r2SCAN+rVV10 predicts that TlCu₂PSe₃ in #198 has an E_f of -0.15 eV per atom.
DFT-r2SCAN gives Hf₉ZrInGa₃C₆Sb in #156 a bulk modulus B of 140 GPa.
DFT-r2SCAN gives LiCuSi₂B₁₂ in #160 a bulk modulus B of 182 GPa.
DFT-r2SCAN gives a neutral missing O atom (v_O) in LiAg₃Ta₄O₁₂ in #6 (O-rich growth conditions) a defect formation energy of 4.92 eV.
HSEsol predicts that Ba₃₁CaTi₇SiN₃₂ in #1 has a volume of 20.1 Å³/atom.
r2SCAN+rVV10 gives MgIn₄Sn₂Te₅I₄ in #156 a theoretical energy gap of 0.96 eV.
DFT-r2SCAN gives a neutral missing S atom (v_S) in SrCuScS₃ in #63 a M_tot(with vacancy) − M_tot(pristine) of 0.00 Bohr magnetons.
DFT-HSE06 predicts that ZrTe2O8 in C2/m has a theoretical direct band gap of 3.26 eV and a theoretical E_gap with SO coupling of 3.22 eV.
DFT-r2SCAN gives AgCu₂TaTe₄ in #111 a crystal density of 6.73 g/cm^3, a signed distance to the hull of all other phases (positive above) of -5 meV per atom and an atomisation energy per atom of 3.78 eV per atom.
DFT-r2SCAN gives a (2 2 1̄)-oriented Nd₈O₉Se₃ surface in #11 (remark: 4f levels left out) an ionization potential of 4.75 eV.
r2SCAN+rVV10 predicts that a (1 0 2)-oriented Ge₂SeS surface in #11 has a surface energy γ of 0.33 J/m².
DFT-r2SCAN predicts that a (3 1 1)-oriented HfTiW₄ surface in #216 has a surface energy γ of 3.16 J/m².
r2SCAN+rVV10 gives CsTa₂₅Te₆Se₄ in #75 a theoretical energy gap of 0.00 eV.
DFT-r2SCAN gives CaAcGe3 in Cmcm a net magnetic moment μ of 0.00 μ_B/atom.
DFT-r2SCAN predicts that CoPdPt₂ in #123 has a bulk modulus B of 227 GPa.
DFT-PBEsol gives NiHfO₃ in #161 a bulk modulus B of 190 GPa.